Computed values

Hf4N3 (No. 139); PET-MAD-S 1.6 (machine-learned potential); formation energy per atom: -1.7 eV atom⁻¹